Calculated properties

(001) B1 lanthanum monosulfide surface, 8.7 Å film / GGA-PBE (remark: doubtful: it includes the strain energy of another functional's geometry) / surface energy: 0.51 J/m²
(0001) rhombohedral indium gallium oxide InGaO3 surface (R-3, No. 148), 9.4 Å film / GGA-PBEsol / surface energy: 1.17 J/m²
Sr4As2O (I4/mmm), (100) surface, 4.9 Å film / PBE+D4 (remark: doubtful: it includes the strain energy of another functional's geometry) / surface energy: 0.62 J/m²
In2Ga3P5 (Imm2), (100) surface, 8.0 Å film / WC (remark: doubtful: it includes the strain energy of another functional's geometry) / surface energy: 0.79 J/m²
EuRh2As2 (I4/mmm), (100) surface, 4.0 Å film / r²SCAN (remark: doubtful: it includes the strain energy of another functional's geometry) / surface energy: 1.08 J/m²
(100) tetragonal Hg3S2Se surface (I-4m2, No. 119), 4.2 Å film / SevenNet-0 (machine-learned potential) / surface energy: 0.06 J/m²
monoclinic FeNi2 intermetallic (P2/m, No. 10), (001) face, 12.1 Å film / GGA-PBEsol / surface energy: 2.50 J/m²
(100) h-Al2Ti surface, 7.9 Å film / PET-OMAD-S (machine-learned potential) / surface energy: 1.84 J/m²
(001) cubic silicon diphosphide surface, 11.4 Å film / GGA-PBE (remark: doubtful: it includes the strain energy of another functional's geometry) / surface energy: 0.48 J/m²
(11-20) hexagonal zirconium molybdenum phosphide ZrMoP2 surface (P-6m2, No. 187), 4.9 Å film / PET-OMAD-S (machine-learned potential) / surface energy: 2.03 J/m²
CdZnSeTe (P3m1), (11-20) surface, 6.4 Å film / GGA-PBEsol / surface energy: 0.21 J/m²
stishovite (silicon dioxide), (001) face, 8.0 Å film / MACE-MPA-0 (machine-learned potential) / surface energy: 2.55 J/m²; vs experiment: SiO2 (amorphous): mean surface energy = 0.259 J/m² (296 K, surface enthalpy, dried precipitated silica gel, heat of solution calorimetry)